Hf migration along the Σ5 (310)[001] symmetric tilt grain boundary in fcc Rh by RPBE (remark: the same calculation in r2SCAN missed its lab check) -> energy of the substitutional Hf above the most stable state of Hf there 0.00 eV, energy of the pair of substitutional Hf and a vacancy on Rh sites above the most stable state of Hf there 1.13 eV, energy of the Hf interstitial or interstitialcy above the most stable state of Hf there 0.78 eV